Calculated properties

Crystal; Case; Method; Remark; Gibbs energy change under standard-state conditions at 25 °C [kJ/mol]
the aqueous conversion of [Mg(C6H5O7)(OH)(H2O)2]²⁻ (octahedral, singlet, ligand bound by 1 alcohol OH and 2 carboxyl O, protonated at coordinated alcohol O) to [Mg(C6H5O7)(OH)(H2O)3]²⁻ (octahedral, singlet, ligand bound by 1 alcohol OH and 1 carboxyl O, protonated at coordinated alcohol O); "balanced by liquid water; ligand, in any protonation state: citrate"; ωB97M-V/SMD//B3LYP-D4 with no outer waters; not checked against measurements; 25.9
aqueous conversion of [Ga(C2H8N2)3]³⁺ (octahedral, singlet, ligand bound by 6 amine N) to [Ga(C2H8N2)2(C2H9N2)(OH)]³⁺ (octahedral, singlet, ligand bound by 5 amine N, protonated at amine N); "balanced by liquid water; ligand, in any protonation state: ethylenediamine"; PBE0-D3(BJ)/SMD//B3LYP-D4 with no outer waters; not checked against measurements; 22.3
the aqueous conversion of [Co(C3H3O4)(H2O)5]²⁺ (octahedral, singlet, ligand bound by 1 carboxyl O, protonated at carboxyl O) to [Co(C3H4O4)(OH)(H2O)4]²⁺ (octahedral, quintet, ligand bound by 1 carboxyl O, protonated at carboxyl O ×2); "balanced by liquid water; ligand, in any protonation state: malonate"; r²SCAN-D4/SMD//B3LYP-D4 with no outer waters; not checked against measurements; 34.7
aqueous conversion of [Pb(H3SiO4)2(H2O)2] (distorted seesaw, singlet, ligand bound by 2 O, protonated at O ×6) to [Pb(H3SiO4)(H4SiO4)(OH)(H2O)] (seesaw, singlet, ligand bound by 1 O and 1 OH, protonated at O ×6 and coordinated O); "balanced by liquid water; ligand, in any protonation state: silicate"; PBE0-D3(BJ)/SMD//B3LYP-D4 with no outer waters; not checked against measurements; 7.5
aqueous conversion of [Hf(C6H4O2)2(OH)(H2O)2]⁻ (pentagonal bipyramidal, singlet, ligand bound by 4 phenolic O) to [Hf(C6H4O2)(C6H5O2)(OH)2(H2O)]⁻ (octahedral, singlet, ligand bound by 3 phenolic O, protonated at phenolic O); "balanced by liquid water; ligand, in any protonation state: catecholate"; LC-ωPBE-D3(BJ)/SMD//B3LYP-D4 with no outer waters; not checked against measurements; 7.5
the aqueous conversion of [Cd(C4H4O6)(OH)(H2O)2]⁻ (distorted octahedral, singlet, ligand bound by 2 alcohol OH and 1 carboxyl O, protonated at coordinated alcohol O ×2) to [Cd(C4H3O6)(H2O)4]⁻ (trigonal prismatic, singlet, ligand bound by 1 alcohol O and 1 carboxyl O, protonated at alcohol O); "balanced by liquid water; ligand, in any protonation state: L-tartrate"; LC-ωPBE-D3(BJ)/SMD//B3LYP-D4 with no outer waters; not checked against measurements; 12.8
the aqueous conversion of [Ni(H2O2)(O2)(H2O)4]⁺ (octahedral, quartet, ligand bound by 1 O and 1 OH, protonated at O and coordinated O) to [Ni(H2O2)(O2)(H2O)3]⁺ (octahedral, doublet, ligand bound by 2 O and 1 OH, protonated at O and coordinated O); "balanced by liquid water; ligand, in any protonation state: peroxide"; r²SCAN-D4/SMD//B3LYP-D4 with no outer waters; "not checked against measurements; a ligand is largely a radical, so the oxidation state is only formal"; 70.8
the aqueous conversion of [Sc(NH2O)(H2O)5]²⁺ (distorted pentagonal bipyramidal, singlet, ligand bound by 1 O on N and 1 amine N) to [Sc(NH2OH)(OH)(H2O)4]²⁺ (octahedral, singlet, ligand bound by 1 O on N, protonated at amine N); "balanced by liquid water; ligand, in any protonation state: hydroxylamine"; ωB97M-V/SMD//B3LYP-D4 with no outer waters; not checked against measurements; 15.5
aqueous conversion of [Ga(C2H3N3)2(OH)(H2O)3]²⁺ (octahedral, singlet, ligand bound by 2 ring N, protonated at ring N ×2) to [Ga(C2H3N3)2(OH)(H2O)2]²⁺ (trigonal bipyramidal, singlet, ligand bound by 2 ring N, protonated at ring N ×2); "balanced by liquid water; ligand, in any protonation state: 1,2,4-triazole"; r²SCAN-D4/SMD//B3LYP-D4 with no outer waters; not checked against measurements; 13.9
aqueous conversion of [TeO2(C2H4NO2)2(OH)]⁻ (octahedral, singlet, ligand bound by 2 amine N and 1 carboxyl O) to [TeO2(C2H4NO2)(C2H5NO2)(OH)2]⁻ (octahedral, singlet, ligand bound by 1 amine N and 1 carboxyl O, protonated at amine N); "balanced by liquid water; ligand, in any protonation state: glycinate"; ωB97M-V/SMD//B3LYP-D4 with 12 explicit outer waters and a learned potential's vibrations; "not checked against measurements; unsure by about 10 kJ/mol"; 14.0
the aqueous conversion of [Ru(C2O4)3]³⁻ (octahedral, doublet, ligand bound by 6 carboxyl O) to [Ru(C2O4)3(H2O)]³⁻ (octahedral, doublet, ligand bound by 5 carboxyl O); "balanced by liquid water; ligand, in any protonation state: oxalate"; PBE0-D3(BJ)/SMD//B3LYP-D4 with no outer waters; not checked against measurements; 33.7
the aqueous conversion of [VO(HPO4)(H2O)4] (distorted octahedral, doublet, ligand bound by 1 phosphoryl O, protonated at phosphoryl O) to [VO(HPO4)(H2O)3] (octahedral, doublet, ligand bound by 2 phosphoryl O, protonated at phosphoryl O); "balanced by liquid water; ligand, in any protonation state: phosphate"; LC-ωPBE-D3(BJ)/SMD//B3LYP-D4 with no outer waters; not checked against measurements; -3.7
aqueous conversion of [Ti(H3SiO4)2(OH)3(H2O)]⁻ (octahedral, singlet, ligand bound by 2 O, protonated at O ×6) to [TiO(H3SiO4)2(OH)]⁻ (tetrahedral, singlet, ligand bound by 2 O, protonated at O ×6); "balanced by liquid water; ligand, in any protonation state: silicate"; LC-ωPBE-D3(BJ)/SMD//B3LYP-D4 with no outer waters; not checked against measurements; -31.6
aqueous conversion of [Bi(NH3)3(H2O)5]³⁺ (distorted dodecahedral, singlet) to [Bi(NH3)3(H2O)2]³⁺ (square pyramidal, singlet); balanced with H2O(l); LC-ωPBE-D3(BJ)/SMD//B3LYP-D4 with no outer waters; not checked against measurements; -13.3
aqueous conversion of [Ce(C2H6O7P2)(H2O)7]²⁺ (tricapped trigonal prismatic, singlet, ligand bound by 2 phosphoryl O, protonated at alcohol O and phosphoryl O ×2) to [Ce(C2H7O7P2)(OH)(H2O)6]²⁺ (tricapped trigonal prismatic, singlet, ligand bound by 2 phosphoryl O, protonated at alcohol O and phosphoryl O ×3); "balanced by liquid water; ligand, in any protonation state: 1-hydroxyethane-1,1-diphosphonate"; ωB97M-V/SMD//B3LYP-D4 with 12 explicit outer waters and a learned potential's vibrations; "not checked against measurements; unsure by about 10 kJ/mol"; 28.0
the aqueous conversion of [La(SO4)(H2O)8]⁺ (capped square antiprismatic, singlet, ligand bound by 1 sulfuryl O) to [La(SO4)(H2O)7]⁺ (capped square antiprismatic, singlet, ligand bound by 2 sulfuryl O); "balanced by liquid water; ligand, in any protonation state: sulfate"; ωB97M-V/SMD//B3LYP-D4 with no outer waters; not checked against measurements; -17.1
aqueous conversion of [Zr(C9H6NO)(OH)3(H2O)] (distorted octahedral, singlet, ligand bound by 1 phenolic O and 1 ring N) to [Zr(C9H6NO)(OH)3(H2O)2] (octahedral, singlet, ligand bound by 1 phenolic O); "balanced by liquid water; ligand, in any protonation state: 8-hydroxyquinolinate"; r²SCAN-D4/SMD//B3LYP-D4 with no outer waters; not checked against measurements; 27.7
the aqueous conversion of [Ti(NH3)(OH)4(H2O)] (octahedral, singlet) to [Ti(NH3)(OH)4] (trigonal bipyramidal, singlet); balanced by liquid water; ωB97M-V/SMD//B3LYP-D4 with 12 explicit outer waters and a learned potential's vibrations; "not checked against measurements; unsure by about 10 kJ/mol; a structure keeps a stray imaginary mode"; 8.0
aqueous conversion of [As(C4H2O6)(OH)3]²⁻ (octahedral, singlet, ligand bound by 2 alcohol O and 1 carboxyl O) to [As(C4H3O6)(OH)4]²⁻ (octahedral, singlet, ligand bound by 1 alcohol O and 1 carboxyl O, protonated at alcohol O); "balanced by liquid water; ligand, in any protonation state: L-tartrate"; r²SCAN-D4/SMD//B3LYP-D4 with no outer waters; not checked against measurements; 1.2
aqueous conversion of [Fe(C2H4NO2)3] (octahedral, sextet, ligand bound by 3 amine N and 3 carboxyl O) to [Fe(C2H4NO2)2(C2H5NO2)(OH)] (octahedral, sextet, ligand bound by 2 amine N and 3 carboxyl O, protonated at amine N); "balanced by liquid water; ligand, in any protonation state: glycinate"; ωB97M-V/SMD//B3LYP-D4 with 12 explicit outer waters and a learned potential's vibrations; "not checked against measurements; unsure by about 10 kJ/mol"; 11.0
aqueous conversion of [La(HSO4)(H2O)7]²⁺ (square antiprismatic, singlet, ligand bound by 1 sulfuryl O, protonated at sulfuryl O) to [La(HSO4)(H2O)8]²⁺ (capped square antiprismatic, singlet, ligand bound by 1 sulfuryl O, protonated at sulfuryl O); "balanced by liquid water; ligand, in any protonation state: sulfate"; ωB97M-V/SMD//B3LYP-D4 with 12 explicit outer waters and a learned potential's vibrations; "not checked against measurements; unsure by about 10 kJ/mol"; 3.0
aqueous conversion of [WCl(OH)3(H2O)2] (distorted octahedral, triplet) to [WOCl(OH)(H2O)3] (octahedral, singlet); balanced with H2O(l); r²SCAN-D4/SMD//B3LYP-D4 with no outer waters; not checked against measurements; 66.3
aqueous conversion of [Cd(C2HO4)(H2O)5]⁺ (octahedral, singlet, ligand bound by 1 carboxyl O, protonated at carboxyl O) to [Cd(C2HO4)(H2O)4]⁺ (octahedral, singlet, ligand bound by 2 carboxyl O, protonated at carboxyl O); "balanced by liquid water; ligand, in any protonation state: oxalate"; r²SCAN-D4/SMD//B3LYP-D4 with no outer waters; not checked against measurements; -0.5
aqueous conversion of [Sn(HSO4)(SO4)(OH)(H2O)3] (octahedral, singlet, ligand bound by 2 sulfuryl O, protonated at sulfuryl O) to [Sn(HSO4)2(OH)2(H2O)2] (octahedral, singlet, ligand bound by 2 sulfuryl O, protonated at sulfuryl O ×2); "balanced by liquid water; ligand, in any protonation state: sulfate"; ωB97M-V/SMD//B3LYP-D4 with no outer waters; not checked against measurements; 8.7
the aqueous conversion of [Pt(C2H7NO)2]²⁺ (square planar, singlet, ligand bound by 2 alcohol OH and 2 amine N, protonated at coordinated alcohol O ×2) to [Pt(C2H7NO)2(H2O)2]²⁺ (square planar, singlet, ligand bound by 2 amine N, protonated at alcohol O ×2); "balanced by liquid water; ligand, in any protonation state: ethanolamine"; ωB97M-V/SMD//B3LYP-D4 with 12 explicit outer waters and a learned potential's vibrations; "not checked against measurements; unsure by about 10 kJ/mol"; 6.0
aqueous conversion of [Hf(HPO4)(OH)(H2O)4]⁺ (pentagonal bipyramidal, singlet, ligand bound by 2 phosphoryl O, protonated at phosphoryl O) to [Hf(HPO4)(OH)(H2O)5]⁺ (dodecahedral, singlet, ligand bound by 2 phosphoryl O, protonated at phosphoryl O); "balanced by liquid water; ligand, in any protonation state: phosphate"; PBE0-D3(BJ)/SMD//B3LYP-D4 with no outer waters; not checked against measurements; 20.8
aqueous conversion of [Pt(C2H6NO)(OH)3(H2O)] (octahedral, singlet, ligand bound by 1 alcohol O and 1 amine N) to [Pt(C2H7NO)(OH)4(H2O)] (octahedral, singlet, ligand bound by 1 amine N, protonated at alcohol O); "balanced by liquid water; ligand, in any protonation state: ethanolamine"; LC-ωPBE-D3(BJ)/SMD//B3LYP-D4 with no outer waters; not checked against measurements; 12.6
aqueous conversion of [Sc(C6H6O7)(H2O)4]⁺ (distorted pentagonal bipyramidal, singlet, ligand bound by 1 alcohol OH and 2 carboxyl O, protonated at carboxyl O and coordinated alcohol O) to [Sc(C6H6O7)(H2O)5]⁺ (capped trigonal prismatic, singlet, ligand bound by 2 carboxyl O, protonated at alcohol O and carboxyl O); "balanced by liquid water; ligand, in any protonation state: citrate"; ωB97M-V/SMD//B3LYP-D4 with no outer waters; not checked against measurements; 25.4
aqueous conversion of [Zr(C2H3O2)2(H2O)4]²⁺ (dodecahedral, singlet, ligand bound by 4 carboxyl O) to [Zr(C2H3O2)2(H2O)5]²⁺ (tricapped trigonal prismatic, singlet, ligand bound by 4 carboxyl O); "balanced by liquid water; ligand, in any protonation state: acetate"; PBE0-D3(BJ)/SMD//B3LYP-D4 with no outer waters; not checked against measurements; 21.9
aqueous conversion of [Mo(C2O4)(OH)2(H2O)2] (distorted octahedral, triplet, ligand bound by 2 carboxyl O) to [MoO(C2O4)(H2O)3] (octahedral, singlet, ligand bound by 2 carboxyl O); "balanced by liquid water; ligand, in any protonation state: oxalate"; r²SCAN-D4/SMD//B3LYP-D4 with no outer waters; not checked against measurements; 31.9
the aqueous conversion of [TeO(C3H3O4)2(OH)3]⁻ (octahedral, singlet, ligand bound by 2 carboxyl O, protonated at carboxyl O ×2) to [TeO(C3H2O4)(C3H3O4)(OH)2]⁻ (octahedral, singlet, ligand bound by 3 carboxyl O, protonated at carboxyl O); "balanced by liquid water; ligand, in any protonation state: malonate"; LC-ωPBE-D3(BJ)/SMD//B3LYP-D4 with no outer waters; not checked against measurements; -0.8
aqueous conversion of [Ti(C2H3O2)(H2O)5]²⁺ (pentagonal bipyramidal, doublet, ligand bound by 2 carboxyl O) to [Ti(C2H4O2)(OH)(H2O)4]²⁺ (octahedral, doublet, ligand bound by 1 carboxyl O, protonated at carboxyl O); "balanced by liquid water; ligand, in any protonation state: acetate"; ωB97M-V/SMD//B3LYP-D4 with no outer waters; not checked against measurements; 17.1